Computed values

Y2CoWO6 (R-3), spins antiparallel between neighbouring (10-11) planes
functional: HSE06
remark: doubtful: it includes the strain energy of another functional's geometry
relative energy (reference: run with ferromagnetic initial moments): -112.6 meV per Co atom

Co2BiSbO6 (R-3), non-spin-polarized
functional: optB88-vdW
remark: doubtful: it includes the strain energy of another functional's geometry
relative energy (reference: run with ferromagnetic initial moments): -25.31 meV per Co atom

Sc4Co2PdZn (R-3m), no spin
functional: r2SCAN
remark: doubtful: it includes the strain energy of another functional's geometry
relative energy (reference: run with ferromagnetic initial moments): 174.6 meV per Co atom

HfCo8 (I4/mmm), non-spin-polarized
functional: TM
remark: doubtful: it includes the strain energy of another functional's geometry
relative energy (reference: run with ferromagnetic initial moments): 189.6 meV per Co atom

ZrPt5Co2 (I4/mmm), spins antiparallel between neighbouring (100) planes
functional: HSE12s
remark: doubtful: it includes the strain energy of another functional's geometry
relative energy (reference: run with ferromagnetic initial moments): 15.41 meV per Co atom

CoGa2O6 (Pnnm), no spin
functional: optB88-vdW
remark: doubtful: it includes the strain energy of another functional's geometry
relative energy (reference: run with ferromagnetic initial moments): 240.4 meV per Co atom

CsCl-type CoSi (Pm-3m), no spin
functional: LDA
remark: doubtful: it includes the strain energy of another functional's geometry
relative energy (reference: run with ferromagnetic initial moments): 6.03 meV per Co atom

Sc3HfCo4 (Pmmm), spins alternating (100) planes
functional: GAM
remark: doubtful: it includes the strain energy of another functional's geometry
relative energy (reference: run with ferromagnetic initial moments): 27.24 meV per Co atom